Calculated properties

Q: What does r²SCAN+U give for monoclinic HfNi₂BaO₆ (Pm)?
A: The volume is 12.7 Å³/atom.

Task: estimate the r2SCAN result for the (10-11) trigonal NiSi₅ surface (P-3m1) (spin-restricted).
Answer: work function 4.79 eV

Q: What does r²SCAN+rVV10 give for tetragonal Pd₂SeS (P-4)?
A: The volume is 18.4 Å³/atom.

Task: estimate the r²SCAN+U result for LiMgZnCoMn2O8 (P212121) (remark: the magnetic order is undecided).
Answer: net magnetic moment 0.00 μB/atom

Task: estimate the HSE06 result for infinite-layer CuCaO₂.
Answer: formation energy -1.84 eV/atom

As measured, GeO2 (P3121) has a formation enthalpy of -131.7 kcal/mol (quartz type) and a cohesive energy of 4.9094 eV per atom (hexagonal, 0 K).
Task: estimate the the RPA on formation and cohesion (on r²SCAN's orbitals) result for alpha-quartz germanium dioxide (P3₁21).
Answer: formation energy by the RPA -1.83 eV per atom and cohesive energy by the RPA 4.76 eV per atom

Q: What does r2SCAN give for monoclinic AlZnAgO₃ (C2/m)?
A: The density is 5.96 g/cm³, the energy above competing phases is 66 meV/atom and the cohesive energy is 4.68 eV/atom.

Task: estimate the r²SCANh result for trigonal Ta₄Pb₅O₁₅ (P-3m1).
Answer: net magnetic moment 0.00 μB/atom

Task: estimate the HSE06 result for orthorhombic BeNO₃F (P2₁2₁2₁).
Answer: calculated band gap 5.76 eV

Q: What does r²SCAN+rVV10 give for monoclinic Sn₂HgCu₂O₄ (P2₁/c)?
A: The density is 8.82 g/cm³, the energy above competing phases is 98 meV/atom, the cohesive energy is 4.24 eV/atom and the states at Fermi level is 0.12 per eV per atom.

Q: What does r2SCAN give for Na4Li7Cu3SiTe9 (C2221)?
A: The density is 4.30 g/cm³, the energy above competing phases is 66 meV/atom and the cohesive energy is 2.97 eV/atom.

Task: estimate the r²SCAN+U result for monoclinic SnCu₃O₅ (C2/c).
Answer: volume 11.8 Å³/atom

Task: estimate the r²SCAN+rVV10 result for monoclinic CrNbP₃ (Cm).
Answer: net magnetic moment 0.00 μB/atom

Q: What does the learned potential PET-MAD, at its own relaxed structure and not DFT's give for monoclinic TiSrO (P2/c)?
A: The volume in a learned potential, at its own relaxed structure is 17.40 Å³ per atom, the formation energy in a learned potential, at its own relaxed structures is -1.957 eV per atom and the energy above rivals in a learned potential, at its own relaxed structures is 61 meV per atom.

Task: estimate the r2SCAN result for orthorhombic TiBaP₂ (Cmcm).
Answer: net magnetic moment 0.00 μB/atom

Task: estimate the r2SCAN result for triclinic CaSiAs₂S₆ (P-1) (spin-restricted).
Answer: volume 25.9 Å³/atom

Task: estimate the r2SCAN result for the (100) cubic Co₂Mg₃ surface (P4₁32).
Answer: surface energy 1.18 J/m2

Experimentally, BiPO4 (P21/m) has a density of 6.323 g/cm³.
Task: estimate the r2SCAN result for orthorhombic BiPO₄ (bismuth phosphate) (Pnma).
Answer: density 6.45 g/cm³, energy above competing phases 27 meV/atom and cohesive energy 4.90 eV/atom

Q: What does r²SCAN+U give for NiCr2ZrO6 (P-1)?
A: The largest atomic moment is 2.41 μB, the magnetisation is 0.00 T and the lead of parallel spins over the best other order is -54 meV per magnetic atom.

Task: estimate the r²SCAN+rVV10 result for Sn2SeS (P21/m).
Answer: density 5.61 g/cm³, energy above competing phases 13 meV/atom and cohesive energy 3.64 eV/atom

Task: estimate the r2SCAN result for tetragonal SiB₂P₂ (I4₁md).
Answer: formation energy -0.30 eV/atom

Task: estimate the PBEsol+DMFT at 600 K with a fixed double counting, paramagnetic result for Ta4Mn (R-3m) (double counting: fixed, bands: pbesol, kelvin: 600).
Answer: paramagnet's gap by DMFT 0.0 eV, mass enhancement by DMFT 1.06, electronic heat capacity coefficient γ by DMFT, per formula unit 12.6 mJ/(mol K²), lasting local moment by DMFT 0.18 μB and instantaneous local moment by DMFT 1.94 μB

Task: estimate the r2SCAN result for monoclinic MoZr₃N₅ (Cm).
Answer: net magnetic moment 0.00 μB/atom

In the lab, Rh2O3 (phase not stated) shows a formation enthalpy of -91.5 kcal/mol (298 K).
Q: What does r²SCAN+U give for corundum-type rhodium(III) oxide (spin-restricted)?
A: The formation energy is -0.98 eV/atom.

Q: What does r2SCAN give for orthorhombic MnZr₂B₆ (Pbam)?
A: The volume is 9.4 Å³/atom.

Q: What does r²SCAN+rVV10 give for monoclinic ZrO(CO₃) (zirconyl carbonate) (P2₁/c)?
A: The density is 3.79 g/cm³ and the cohesive energy is 6.70 eV/atom.

Task: estimate the r2SCAN result for rhombohedral Zn₅O₄ (R-3m).
Answer: net magnetic moment 0.00 μB/atom

Task: estimate the r2SCAN result for the (100) surface of Pt2Al3Si (P4/nmm).
Answer: surface energy 1.41 J/m2

Task: estimate the rev-vdW-DF2 result for rhombohedral As₂TeSe₂ (R-3m).
Answer: volume 24.8 Å³/atom

Q: What does r2SCAN give for hexagonal V₃NaO₆ (P-6)?
A: The density is 4.38 g/cm³, the energy above competing phases is 78 meV/atom, the cohesive energy is 5.74 eV/atom and the states at Fermi level is 0.24 per eV per atom.

Q: What does HSE06 give for monoclinic CuLi₂SiO₄ (C2/c)?
A: The calculated band gap is 4.00 eV.

Q: What does r²SCAN+rVV10 give for orthorhombic Sn₂Al₂BeN₄ (Pmc2₁)?
A: The density is 5.11 g/cm³, the energy above competing phases is 74 meV/atom, the cohesive energy is 5.08 eV/atom and the states at Fermi level is 0.07 per eV per atom.